According to r2SCAN + T-matrix and Boltzmann transport, N on C's site in 4H-SiC (P63mc) (4H polytype, hexagonal (h) C site, charge +1, no free-carrier scattering, 1e20 defects/cm³, averaged over directions) (remark: this method missed its lab check on dopants that give free carriers; the defect's scattering is probably a little low) has a lattice thermal conductivity reduction at 300 K of 3.7 % and a defect contribution to the thermal resistivity at 300 K of 0.090 m K/kW.
According to HSE06 (partly with r2SCAN force constants) + T-matrix and Boltzmann transport, Ca on C's site in C (Fd-3m) (charge -1, 1 unpaired electron, no free-carrier scattering, 1e20 defects/cm³) (remark: the same calculation in r2SCAN missed its lab check on dopants that give free carriers; leaves out scattering by the defect's spin or reorientation; from a small supercell, whose images affect the defect strongly) has a lattice thermal conductivity reduction at 300 K of 81 % and a defect contribution to the thermal resistivity at 300 K of 1.6 m K/kW.